With PBE, we obtain for Co₃Ag₂Cu [No. 156] ((0001) in-plane biaxial strain of +0.8%) a density of states within about 0.4 eV of the Fermi level of 0.835 states/eV per atom, a spin polarisation near the Fermi level of -60.53 %, a largest spin moment on one atom of 1.744 μB, an energy relative to the unstrained cell of 1.522 meV/atom and a mean in-plane stress, positive in tension of 2.145 GPa.
Calculations on VNbO₄ [No. 119] (opposite spins on successive (001) layers) with PBE+rVV10L (remark: doubtful) yield a density of states within about 0.4 eV of the Fermi level of 0.520 states/eV per atom.
Calculations on Ta₂NbWO₈ [No. 44] ((001) in-plane biaxial strain of +1.6%) with r²SCAN yield a density of states within about 0.4 eV of the Fermi level of 0.365 states/eV per atom.
Calculations on HfWTi₂O₈ [No. 21] with revPBE yield a density of states within about 0.4 eV of the Fermi level of 0.450 states/eV per atom, a spin polarisation near the Fermi level of 66.30 % and a largest spin moment on one atom of 0.654 μB.
With PW91, we obtain for CaMn4O8 [R-3m] (+1% biaxial strain in the (0001) plane, other dimensions held) a density of states within about 0.4 eV of the Fermi level of 0.413 states/eV per atom, a spin polarisation near the Fermi level of -99.42 % and a largest spin moment on one atom of 2.379 μB.
With PBE, we obtain for TiVO₄ [No. 14] (-2.4% strain applied along the [100] axis) a density of states within about 0.4 eV of the Fermi level of 0.422 states/eV per atom, a spin polarisation near the Fermi level of 89.77 %, a largest spin moment on one atom of 0.939 μB, an energy relative to the unstrained cell of 3.845 meV/atom and a uniaxial stress, positive in tension of -4.722 GPa.
With PBE, we obtain for Ta₂NbN₃ [No. 189] ((0001) plane strained biaxially by -1.5%, remaining dimensions unchanged) a density of states within about 0.4 eV of the Fermi level of 0.072 states/eV per atom, an energy relative to the unstrained cell of 13.65 meV/atom and a mean in-plane stress, positive in tension of -13.17 GPa.
In experiments on Co2SiO4 (olivine, Pnma), the ordered moment is 3.3 μB (for Co, neutron diffraction). Calculations on Co₂SiO₄ [No. 227] with LDA yield a density of states within about 0.4 eV of the Fermi level of 0.552 states/eV per atom, a spin polarisation near the Fermi level of -99.50 % and a largest spin moment on one atom of 2.589 μB.
Calculations on Nb₄AlC₃ MAX phase with PBE yield a density of states within about 0.4 eV of the Fermi level of 0.296 states/eV per atom.
With PBE, we obtain for Hf2TiNb3N6 [P3m1] a density of states within about 0.4 eV of the Fermi level of 0.401 states/eV per atom.
With PBEsol, we obtain for Ag₅CuSn₂ [No. 6] (-1% strain applied along the [010] axis) a density of states within about 0.4 eV of the Fermi level of 0.260 states/eV per atom, an energy relative to the unstrained cell of 0.405 meV/atom and a uniaxial stress, positive in tension of -0.963 GPa.
Calculations on Zr10Al3Sn3 [P-62m] with PBE yield a density of states within about 0.4 eV of the Fermi level of 0.715 states/eV per atom.
With PBE, we obtain for IrCoCu₄Al₆ [No. 10] (at 4 GPa) a density of states within about 0.4 eV of the Fermi level of 0.344 states/eV per atom.
Calculations on C14 TaCo₂ (opposite spins on successive (11-20) layers) with PBE yield a density of states within about 0.4 eV of the Fermi level of 1.464 states/eV per atom, a largest spin moment on one atom of 0.001 μB and an energy relative to the ferromagnetic start of 0.02 meV per Co atom.
Calculations on Mo4AlS8 [F-43m] with WC yield a density of states within about 0.4 eV of the Fermi level of 0.514 states/eV per atom.
Calculations on B₄N₃Sb [No. 38] with r²SCAN yield a density of states within about 0.4 eV of the Fermi level of 0.103 states/eV per atom.
With PBEsol+D3, we obtain for CdSTe4 [Pmn21] a density of states within about 0.4 eV of the Fermi level of 0.538 states/eV per atom.
Calculations on Ti3Ta3Al2C4 [P-3m1] (+3% shear strain between [1-100] and [0001]) with LDA yield a density of states within about 0.4 eV of the Fermi level of 0.314 states/eV per atom.
Calculations on Ni2AlO4 [Fd-3m] with LDA yield a density of states within about 0.4 eV of the Fermi level of 0.530 states/eV per atom, a spin polarisation near the Fermi level of 66.36 % and a largest spin moment on one atom of 1.145 μB.
With PBEsol, we obtain for Fe3Ga3N4Cl4 [Imm2] (+1.6% biaxial strain in the (001) plane) a density of states within about 0.4 eV of the Fermi level of 0.470 states/eV per atom, a spin polarisation near the Fermi level of -19.63 %, a largest spin moment on one atom of 3.378 μB, an energy relative to the unstrained cell of 3.198 meV/atom and a mean in-plane stress, positive in tension of 2.242 GPa.
With PBE, we obtain for FeIn2S4 [Fd-3m] (no spin) a density of states within about 0.4 eV of the Fermi level of 0.899 states/eV per atom.
With PBE, we obtain for CdMnSe₂ [No. 166] (-0.75% strain applied along the [0001] axis) a density of states within about 0.4 eV of the Fermi level of 0.142 states/eV per atom, a largest spin moment on one atom of 4.255 μB, an energy relative to the unstrained cell of 0.274 meV/atom and a uniaxial stress, positive in tension of -0.549 GPa.
Calculations on TiTa3O8 [P4/mmm] with PBE (remark: doubtful) yield a density of states within about 0.4 eV of the Fermi level of 0.668 states/eV per atom, a spin polarisation near the Fermi level of 30.06 % and a largest spin moment on one atom of 0.880 μB.
With PBE, we obtain for NiAs-type CrSb (opposite spins on successive (0001) layers) (remark: doubtful) a density of states within about 0.4 eV of the Fermi level of 0.361 states/eV per atom.